Calculated properties

Q: What does PET-OMat-S (machine-learned potential) give for the (110) face of tetragonal Ga<sub>5</sub>CuTi<sub>4</sub> [P4/m] (film thickness 8.8 Å)?
A: The surface energy is 1.80 J/m2.

Task: estimate the WC result for BaSrFe2Rh2P4 [C222] (remark: doubtful: it includes the strain energy of another functional's geometry).
Answer: energy of mixing from BaFeRhP2 and SrFeRhP2 in the I-4m2 structure 6.585 meV/atom